DFT results

We ran AM05 on BiCuHfS₄ [Imma, orthorhombic] (remark: doubtful: it includes the strain energy of another functional's geometry) and found that its ΔE_f is -0.8 eV/atom.